Simulation summary

Q: What does DFT-r2SCAN give for intermetallic FeNi3Pd4 [C2/m]?
A: The maximum ρλ over the transport axes is 10.4 ×10⁻¹⁶ Ω m² and the current spin polarisation P is 66 %.

Task: estimate the r2SCAN+rVV10 result for the strontium zinc bromide SrZn2Br6 [C2/c].
Answer: theoretical direct gap E_g^dir 3.97 eV

Q: What does r2SCAN+rVV10 give for CsTbZnTeSe2 [Cmcm]?
A: The electron DOS effective mass is 0.77 m₀, the effective conduction band density of states (300 K) is 1.7e+19 cm⁻³, the energy offset of the second conduction band from the first is 0.26 eV, the effective mass of holes is 0.48 m₀, the density of states effective mass of holes is 0.82 m₀ and the valence band effective density of states N_v at 300 K is 1.9e+19 cm⁻³.

Task: estimate the DFT-r2SCAN result for the calcium aluminum silicide CaAl2Si2 [P-3m1].
Answer: maximum ρλ over the transport axes 210 ×10⁻¹⁶ Ω m²